Compound  System  Method  Remark  Isotropic ⁹¹Zr hyperfine coupling a [MHz]
monoclinic ZrO2  gallium–lanthanum complex (Ga_Zr–La_Zr), charge -1, spin 1/2, about C1 symmetry, nucleus: Zr with 7 O at 2.07 to 2.22 Å, 2.18 Å from the atom with the most spin  DD-PBE0 on HSE06 geometries  this charge is never the stable one; the isotropic part is numerically unsure by about 3 MHz; the isotropic part lacks core polarization  5.72